Within PBE, ordered In0.5Ga0.25Al0.25Sb0.5As0.5 [Pmm2] is found to have a formation energy of -0.2 eV/atom.
Within PBE, 2H-Au (remark: doubtful) is found to have a density of states within about 0.4 eV of the Fermi level of 0.280 states/eV per atom.
Mo3VS8 [Pmm2] was studied in PBE+D3(BJ), where its density of states within about 0.4 eV of the Fermi level equals 0.243 states/eV per atom.
The (010) facet of ordered Ga0.75Al0.25N [Cm] (7.9 Å film) was studied in HSE06@PBE, where its computed band gap equals 3.3 eV. Experimentally, Ga0.75Al0.25N (alloy) has an optical gap of 4.2 eV (film, nanostructure, 10 K, approximate absorption edge, waveguide layer in GaN quantum dot heterostructure, photoluminescence excitation).
Within rSCAN, YCuZn2 [Fm-3m] (remark: doubtful: the cell and its end members may not have kept one structure) is found to have an energy of mixing from YZn and CuZn in the Pm-3m structure of 27.30 meV/atom.
Within HSE06, a 2D sheet of ordered Al0.75Ga0.25N is found to have a computed band gap of 3.9 eV.
Within PBEsol, the (100) facet of TaWSi4 [Cmmm] (6.9 Å film) is found to have a density of states within about 0.2 eV of the Fermi level of 0.720 states/eV per atom.
ordered Si0.5Ge0.25Sn0.25 [P-4m2] (under +2.4% of biaxial strain in the (001) plane) was studied in LDA, where its lattice constant a equals 4.144 Å and its lattice constant c equals 5.629 Å.
A sheet of Cu2Sb2Se5 [P-3m1] (2 layers) was studied in PBEsol+D3(BJ), where its density of states within about 0.2 eV of the Fermi level equals 0.596 states/eV per atom.
A 2D sheet of BiSbTe3 was studied in HSE06@PBE, where its electron affinity equals 4.1 eV.
Within PBEsol, a (001) thin film of VNi2 (about 8 Å thick) is found to have a work function of 5.0 eV.
Within LDA, the (100) facet of YCu2 [Imma] (4.2 Å film) is found to have a work function of 4.0 eV.
A neutral Al vacancy (site 1 of 2) in dhcp Al [P63/mmc] (36-atom cell) was studied in r²SCAN, where its mean outward shift of the defect site's first shell of neighbours equals -0.031 Å and its largest shift of a host atom equals 0.035 Å.
ordered Mg0.5Cd0.5Cl2 [P2/c] was studied in LDA, where its electron effective mass equals 0.42 m_e.
Within revPBE+D3(BJ), the (100) facet of ordered GaSe0.5S0.5 [Pmn2_1] (7.5 Å film) (remark: doubtful: it includes the strain energy of another functional's geometry) is found to have a surface energy of 0.8 J/m2.
A neutral S vacancy (site 6 of 8) in NbWMo2S8 [P1] (24-atom cell, from the pure elements) was studied in MACE-MPA-0 (machine-learned potential) (remark: doubtful: it includes the strain energy of another functional's geometry), where its formation energy equals 2.2 eV.